First-principles data

At the WC level, Co2AgAl4 in R-3m (no spin) shows a density of states within about 0.4 eV of the Fermi level of 0.675 states/eV per atom.